Simulation summary

Crystal, Symmetry, Case, Functional, Computed largest energy gap near the Fermi level [eV], Computed HOMO-LUMO gap [eV]
zinc metagermanate (ZnGeO3), "Pnma, No. 62", "Mg substitutional on Zn (MgZn), substituted fraction x = 1/8", PBE0, 4.876, 4.876